DFT results

Formula & Symmetry & Case & Functional & Remark & Substitutional energy [eV] \\
\hline
CoFe3Nb2 & R-3m & substitutional Pd impurity at the Co site, substituted fraction x = 1/4 & r2SCAN+rVV10 & - & 0.45 \\
Al6Cu2Mo & P-3m1 & substitutional W impurity at the Mo site, substituted fraction x = 1/4 & HSE06 hybrid DFT & doubtful: it includes the strain energy of another functional's geometry & 0.76 \\
Sn3HfS7Se & R3m & substitutional Sb impurity at the Sn site, substituted fraction x = 1/12 & SevenNet-0+D3(BJ) (machine-learned potential) & - & 0.75 \\
Ru2Si & Pnma & Fe substituting for Ru (site 2 of 2), 1 in 16 & PET-OMat-S (machine-learned potential) & - & 0.25 \\